First-principles data

Crystal & Space group & System & Functional & Remark & Result \\
\hline
LaPt2GeGa & Pmm2 & - & PBEsol & - & theoretical energy band gap 0.00 eV \\
monoclinic SnSiO$_{4}$ & P2 & - & SevenNet-l3i5 (machine-learned potential) & without LO-TO splitting & maximum zone-center phonon frequency (no LO-TO splitting) 1024 cm-1 \\
monoclinic Ni$_{2}$CoIrSi$_{4}$ & Pm & +1.5% biaxial strain in the (001) plane & r2SCAN & - & DOS within ~0.2 eV of E$_{F}$ 0.336 states/eV per atom \\
Sr2ZnWO6 & Fm-3m & - & HSE06@PBE & - & theoretical E$_{g}$ (direct) 4.849 eV \\
tetragonal Zr$_{3}$HfO$_{8}$ & P-4m2 & +1.6% biaxial strain in the (001) plane, other dimensions held & r2SCAN & - & average electron effective mass 0.88 mₑ \\
monoclinic Pb$_{2}$OF$_{5}$ & C2/m & - & LDA & without LO-TO splitting & maximum zone-center phonon frequency (no LO-TO splitting) 643 cm-1 \\
hexagonal HfSSe & P-6m2 & at 1 GPa & PBE+D3(BJ) & - & unit-cell parameter a 3.557 angstrom; ρ$_{calc}$ 7.233 g/cm3; mean distance to the closest neighbouring atom 2.617 angstrom; average distance from the Hf site to its 6 nearest neighbors 2.617 angstrom \\
CuAu-ordered Ga$_{2}$AsSb & - & on the lattice of Ga2PSb & PET-OMat-S (machine-learned potential) & - & polycrystalline shear modulus in the Voigt-Reuss-Hill approximation 32.80 GPa; Hill-averaged Young's modulus 84.72 GPa; C$_{11}$ 118.2 GPa; C$_{12}$ 32.54 GPa; C$_{13}$ 52.72 GPa; C$_{33}$ 96.86 GPa \\
corderoite (Hg$_{3}$S$_{2}$Cl$_{2}$) & I2$_{1}$3 & at 2 GPa & r2SCAN & - & lowest optical phonon frequency at Γ (imaginary shown as negative) 30.31 cm-1 \\
Sc2AlGaN4 & P-1 & P-1 order with 80% unlike pairs & PBEsol & doubtful: it includes the strain energy of another functional's geometry & relative energy vs. Cm ordering 2.530 meV per atom \\
monoclinic ScYSi$_{2}$O$_{7}$ & C2 & - & PBEsol & doubtful & orientationally averaged effective hole mass (harmonic average) 2.271 mₑ \\
trigonal AlGa$_{2}$P$_{3}$ & P3m1 & +2% biaxial strain in the (0001) plane, other dimensions held & r2SCAN & - & E$_{strain}$ 10.91 meV per atom; average in-plane stress (σ$_{xx}$ + σ$_{yy}$)/2 (tensile > 0) 4.152 GPa \\
rhombohedral SnGeSeTe & R3m & +1% biaxial strain in the (11-20) plane & PBE & doubtful & orientationally averaged effective hole mass (harmonic average) 0.146 mₑ \\
rhombohedral SnCdS$_{3}$ & R32 & +1.5% shear strain between [0001] and [11-20] & PBEsol & - & E$_{strain}$ 0.284 meV per atom; shearing stress (τ) 0.274 GPa \\
SnGeO2 & P4/nmm & +1.6% biaxial strain in the (001) plane & r²SCAN+rVV10 & - & average electron effective mass 0.27 mₑ \\
monoclinic zirconium chloride (ZrCl$_{4}$) & P2/c & - & HSE06@PBE & - & theoretical energy band gap 5.16 eV \\